Computed values

formula & case & method & remark & result \\
\hline
aluminum and tantalum co-doped HfO$_2$, monoclinic P21/c polymorph, 12.5% and 12.5% of cation sites respectively & cell and ions relaxed to zero stress, single Hf$_{24}$Al$_4$Ta$_4$O$_{64}$ SQS cell & DFT-LDA & - & average low-frequency dielectric constant at constant strain 18.4; minimum principal static dielectric constant (clamped, constant strain) 15.2; middle eigenvalue of the static dielectric tensor at fixed strain 19.2; highest principal static relative permittivity at constant strain 20.7 \\
Ti-doped t-Hf$_{0.5}$Zr$_{0.5}$O$_2$ (P42/nmc, 6.25% Ti on cation sites) & epitaxially strained to the (001) plane of the polar phase at -2% biaxial strain, in its own lowest-energy orientation, single Hf$_{15}$Zr$_{15}$Ti$_2$O$_{64}$ SQS & DFT (PBEsol) & the same calculation in r2SCAN+rVV10 missed its lab check; functionals disagree widely & average low-frequency dielectric constant at constant strain 47.6; strain-clamped static relative permittivity normal to the film, fourfold axis perpendicular to the film normal 66.4; minimum principal static dielectric constant (clamped, constant strain) 20.1; middle eigenvalue of the static dielectric tensor at fixed strain 52.1; highest principal static relative permittivity at constant strain 70.5 \\
polar orthorhombic (Pca21) ZrO$_2$ with La on 6.25% of the cation sites and Ta on 6.25% of the cation sites & cell and ions relaxed to zero stress, single Zr$_{28}$La$_2$Ta$_2$O$_{64}$ SQS cell & DFT-LDA & - & average low-frequency dielectric constant at constant strain 26.3; static dielectric tensor component ε$_{11}$ at fixed strain, with 1 along the long axis a 22.5; clamped static relative permittivity along b 28.7; clamped static relative permittivity along the polar axis c 27.6 \\
perovskite-structured PbTiO$_3$ & (001) film at 0% biaxial strain, space group Amm2, pseudocubic axes a ≤ b, single domain at 0 K and fixed strain & DFT-LDA & the same calculation in r2SCAN+rVV10 missed its lab check; a very soft mode makes the permittivity uncertain normal to the film; functionals disagree over twofold along one direction; the cell is polar, so this may be a frozen ferroelectric's response & isotropic average of the static dielectric tensor 660; static out-of-plane permittivity 1350; ε$_a$(0) 321; total (electronic + ionic) dielectric constant along b 321; static permittivity parallel to the c axis 1350 \\
Ruddlesden-Popper-type Sr$_2$TiO$_4$ with 1 La and 1 Al substituting for Sr and Ti, respectively, per 4 formula units & lowest arrangement found, stress-free, space group Pmm2, the ideal Ruddlesden-Popper cell's axes a ≤ b, single domain at 0 K and fixed strain & DFT (PBEsol) & the same calculation in r2SCAN+rVV10 missed its lab check; a very soft mode makes the permittivity uncertain along one axis & isotropic average of the static dielectric tensor 61.7; ε$_a$(0) 82.1; total (electronic + ionic) dielectric constant along b 82.1; static permittivity parallel to the c axis 20.7 \\
polar orthorhombic (Pca21) Hf0.5Zr0.5O2 with Lu on 6.25% of the cation sites and compensating vacancies on 1.56% of the O sites & (001) film at -2% biaxial strain, one quasi-random Hf15Zr15Lu2O63 cell & DFT (PBEsol) & not checked against measurements & average low-frequency dielectric constant at constant strain 22.4; static dielectric constant normal to the film at fixed strain 24.4; one third of the trace of the optical dielectric tensor 5.26; static dielectric tensor component ε$_{11}$ at fixed strain, with 1 along the long axis a 19.5; clamped static relative permittivity along b 23.4; clamped static relative permittivity along the polar axis c 24.4 \\
P21/c Hf$_{0.5}$Zr$_{0.5}$O$_2$ with 12.5% of the cations replaced by Ga, charge-balanced by O vacancies at 3.12% site concentration & cell and ions relaxed to zero stress, single Hf$_{14}$Zr$_{14}$Ga$_4$O$_{62}$ SQS cell & DFT (PBEsol) & - & average low-frequency dielectric constant at constant strain 18.8; minimum principal static dielectric constant (clamped, constant strain) 16.4; middle eigenvalue of the static dielectric tensor at fixed strain 19.0; highest principal static relative permittivity at constant strain 20.8 \\
tetragonal (P42/nmc) HfO2 with In on 3.12% of the cation sites and Nb on 3.12% of the cation sites & stress-free, one quasi-random Hf30InNbO64 cell & r²SCAN+rVV10 & this method missed its lab check; functionals disagree widely & average low-frequency dielectric constant at constant strain 85.8; minimum principal static dielectric constant (clamped, constant strain) 17.0; middle eigenvalue of the static dielectric tensor at fixed strain 113.5; highest principal static relative permittivity at constant strain 126.9 \\
P21/c ZrO$_2$ with 6.25% of the cations replaced by La, charge-balanced by O vacancies at 1.56% site concentration & epitaxially strained to the (001) plane of the polar phase at +1% biaxial strain, in its own lowest-energy orientation, single Zr$_{30}$La$_2$O$_{63}$ SQS & r2SCAN meta-GGA & not checked against measurements & average low-frequency dielectric constant at constant strain 22.0; static permittivity normal to the film at fixed strain, with its long axis along the film's normal and its twofold axis in the film's plane 18.3; one third of the trace of the optical dielectric tensor 4.85; minimum principal static dielectric constant (clamped, constant strain) 18.1; middle eigenvalue of the static dielectric tensor at fixed strain 23.8; highest principal static relative permittivity at constant strain 24.1 \\
monoclinic (P21/c) Hf0.5Zr0.5O2 with Ce on 6.25% of the cation sites & clamped to the polar phase's (001) plane at -1% biaxial strain, in its own lowest orientation, one quasi-random Hf15Zr15Ce2O64 cell & r²SCAN+rVV10 & not checked against measurements & average low-frequency dielectric constant at constant strain 18.9; static permittivity normal to the film at fixed strain, with its long axis along the film's normal and its twofold axis in the film's plane 16.2; one third of the trace of the optical dielectric tensor 4.89; minimum principal static dielectric constant (clamped, constant strain) 15.9; middle eigenvalue of the static dielectric tensor at fixed strain 19.9; highest principal static relative permittivity at constant strain 20.9 \\
P21/c HfO$_2$ with 6.25% of the cations replaced by Al, charge-balanced by O vacancies at 1.56% site concentration & epitaxially strained to the (001) plane of the polar phase at +3% biaxial strain, in its own lowest-energy orientation, single Hf$_{30}$Al$_2$O$_{63}$ SQS & r²SCAN+rVV10 & not checked against measurements & average low-frequency dielectric constant at constant strain 17.4; static permittivity normal to the film at fixed strain, with its long axis in the film's plane and its twofold axis in the film's plane 19.1; one third of the trace of the optical dielectric tensor 4.45; minimum principal static dielectric constant (clamped, constant strain) 15.0; middle eigenvalue of the static dielectric tensor at fixed strain 17.8; highest principal static relative permittivity at constant strain 19.5 \\
P42/nmc-phase Hf$_{0.5}$Zr$_{0.5}$O$_2$ whose cation sites are 6.25% Y and whose O sites are 1.56% vacant, the vacancies compensating the dopant & epitaxially strained to the (001) plane of the polar phase at +1% biaxial strain, in its own lowest-energy orientation, single Hf$_{15}$Zr$_{15}$Y$_2$O$_{63}$ SQS & r2SCAN meta-GGA & the same calculation in r2SCAN+rVV10 missed its lab check; the tetragonal cell is distorted, and is tetragonal only on average & average low-frequency dielectric constant at constant strain 38.6; strain-clamped static relative permittivity normal to the film, fourfold axis perpendicular to the film normal 44.8; minimum principal static dielectric constant (clamped, constant strain) 20.4; middle eigenvalue of the static dielectric tensor at fixed strain 34.3; highest principal static relative permittivity at constant strain 61.3 \\